Calculated properties

We ran r2SCAN meta-GGA on indium at the palladium position (next to 5 Pd and 5 Ti) in Ti$_{3}$Pd$_{5}$ in #123 (1/20 substitution) (remark: doubtful: it includes the strain energy of another functional's geometry) and found that its substitution energy is 0.3 eV.
We ran RPBE on delta-HfN(001) (11.3 Å thick film) and found that its density of states within about 0.2 eV of the Fermi level is 0.309 states/eV per atom.